DFT results

Q: What does DFT-HSE06 give for NbMoPd [P4/nmm] (+2% biaxial strain in the (001) plane) (remark: without LO-TO splitting)?
A: The highest Γ-point phonon frequency is 274 cm-1.

Task: estimate the PET-OMAD-S (machine-learned potential) result for BaPbIn2N2 [Imma] (remark: without LO-TO splitting).
Answer: highest Γ-point phonon frequency 545 cm-1